First-principles data

We ran r²SCAN+U on Y8Cu7MgO20 in P1, no. 1 and found that its mean atoms-in-molecules (AIM) charge on Y is 2.24 e, its mean atoms-in-molecules (AIM) charge on Cu is 1.11 e, its mean atoms-in-molecules (AIM) charge on Mg is 1.74 e and its mean atoms-in-molecules (AIM) charge on O is -1.37 e. When Tl4S3 in P21/c, no. 14 is calculated with r²SCAN+rVV10, the formation energy is -0.37 eV per atom. We ran r²SCAN+rVV10 on KLiSrI4 in P21/m, no. 11 and found that its mean atoms-in-molecules (AIM) charge on K is 0.85 e, its mean atoms-in-molecules (AIM) charge on Li is 0.88 e, its mean atoms-in-molecules (AIM) charge on Sr is 1.57 e and its mean atoms-in-molecules (AIM) charge on I is -0.82 e. When Ba3MnGe2O8 in P-3m1, no. 164 is calculated with r²SCAN+U, the cell volume per atom is 15.4 Å³ per atom. When MnU2N3 in Immm is calculated with r²SCAN, the zz component of the Mn electric-field-gradient tensor in its principal axis system is -4.18 ×10²¹ V/m², the electric field gradient asymmetry η at the manganese nucleus is 0.22, the magnitude of CQ(Mn) is 33.3 MHz and the highest NQR transition frequency for Mn is 9.90 MHz. When ZrPd5 in C2/m is calculated with r²SCAN, the compression modulus is 181 GPa. When Cu3ZnFe4O12 in Im-3 is calculated with r²SCAN+U, the 2p orbital population per O atom (occupied states) is 5.1 and the centre of gravity of the occupied O 2p states with respect to the Fermi energy is -3.38 eV. When LaCe2Ge in P21/m, no. 11 is calculated with r²SCAN, the Fermi-level DOS projected onto La 5d orbitals (per eV per La atom) is 0.50, the Fermi-level DOS projected onto La 4f orbitals (per eV per La atom) is 0.060, the Fermi-level DOS projected onto Ce 5d orbitals (per eV per Ce atom) is 0.45, the Fermi-level DOS projected onto Ce 4f orbitals (per eV per Ce atom) is 1.43, the Fermi-level DOS projected onto Ge 4s orbitals (per eV per Ge atom) is 0.013 and the Fermi-level DOS projected onto Ge 4p orbitals (per eV per Ge atom) is 0.24. We ran r²SCAN+rVV10 shifted to the HSE06 gap on K2Tb2US6 in C2/m, no. 12 (remark: 4f levels left out) and found that its lowest photon energy with direct absorption coefficient α_dir ≥ 1 μm⁻¹ is 2.90 eV, its theoretical E_onset − Eg is 0.09 eV, its lowest photon energy with direct absorption coefficient α_dir ≥ 10 μm⁻¹ is 4.53 eV, its 589 nm absorption coefficient due to k-conserving transitions is 0.00 per μm and its η_max of an ideal 0.5 μm thick solar cell (direct transitions only) is 3.5 %. We ran r²SCAN+U on Ni15O16 in R-3m, no. 166 and found that its 3d orbital population per Ni atom (occupied states) is 8.2, its centre of gravity of the occupied Ni 3d states with respect to the Fermi energy is -3.16 eV, its 2p orbital population per O atom (occupied states) is 5.2 and its centre of gravity of the occupied O 2p states with respect to the Fermi energy is -3.68 eV. When Ba2Zn3SnGe4 in P-4m2 is calculated with r²SCAN, the density of states at the Fermi level is 0.20 per eV per atom. We ran r²SCAN on Sc6SiAs2Se3 in C2/m, no. 12 and found that its formation energy is -1.63 eV per atom. When Zr2Ru5GeSi2 in P4/mbm, no. 127 is calculated with r²SCAN (remark: metallic, and in good metals electrons carry most of the heat), the ratio of bulk to shear moduli (K/G) is 2.21, the longitudinal elastic wave velocity (vl) is 6.28 km s⁻¹, the shear sound velocity is 3.33 km s⁻¹, the average sound velocity is 3.73 km s⁻¹, the θ_Debye is 450 K and the minimum lattice thermal conductivity κ_min is 1.2 W m-1 K-1. We ran r²SCAN on K3TcO3 in Cmcm, no. 63 and found that its cell volume per atom is 20.4 Å³ per atom. We ran r²SCAN on BaCa2LaIr in P4/mmm, no. 123 and found that its real relative permittivity (n² − k²) at 633 nm is 1.5 and its imaginary part of the dielectric constant at a wavelength of 633 nm is 14. We ran r²SCAN on Ca3Au2Ga4 in C2/m, no. 12 and found that its real relative permittivity (n² − k²) at 633 nm is -5.1 and its imaginary part of the dielectric constant at a wavelength of 633 nm is 24. When Cu2VTe3 in C2/m, no. 12 is calculated with HSE, the theoretical Eg is 0.00 eV. We ran r²SCAN+rVV10 shifted to the HSE06 gap on PtC4O2N2H10Cl2 in P-1 and found that its refractive index (589 nm, nearly ⊥ bc plane) is 1.72, its refractive index at 28° from [001] at a wavelength of 589 nm is 1.82 and its n(589 nm) at 15° from the b axis is 1.94. When Na2CaCoF6 in P21/c, no. 14 is calculated with r²SCAN+U, the absolute difference between majority- and minority-spin VBM energies is 0.85 eV and the absolute difference between majority- and minority-spin CBM energies is 0.58 eV. We ran r²SCAN+rVV10 on Li2CaUTe4 in P2/m, no. 10 and found that its absolute value of the spin moment μS at the U site (SOC included) is 2.06 μ_B. When BaAg4Al4 in P42/nmc, no. 137 is calculated with r²SCAN, the volume-normalised absorption cross-section of a small spherical particle in water over 400–700 nm is 15 μm²/μm³ and the volume-normalised absorption cross-section of a small spherical particle in water over 700–1350 nm is 5.5 μm²/μm³. We ran r²SCAN on Ca2Pt3GaSi4 in P-4m2, no. 115 and found that its reflectivity (450 nm) is 46 %, its reflectivity (550 nm) is 44 %, its reflectivity (633 nm) is 60 % and its reflectivity (650 nm) is 61 %. When PuZrN2Te in P21/m, no. 11 is calculated with r²SCAN, the formation energy is -1.60 eV per atom. We ran r²SCAN+rVV10 on CsAgMnSe2 in I-4m2 and found that its cell volume per atom is 27.0 Å³ per atom.